At the r2SCAN level, boron trapped by the nitrogen vacancy in TaN in P-62m, no. 189 (remark: not checked against measurements) shows a log10 of the vacancies per host atom needed to trap half of the B (100 °C) of -63.5, a log10 of the vacancies per host atom needed to trap half of the B (400 °C) of -35.0 and a log10 of the vacancies per host atom needed to trap half of the B (800 °C) of -21.7. According to PBEsol on rescaled r2SCAN geometries, boron trapped by the titanium vacancy in TiSi2 in Cmcm, no. 63 (remark: not checked against measurements) has a log10 of the vacancies per host atom needed to trap half of the B (100 °C) of -14.8, a log10 of the vacancies per host atom needed to trap half of the B (400 °C) of -8.9 and a log10 of the vacancies per host atom needed to trap half of the B (800 °C) of -6.1.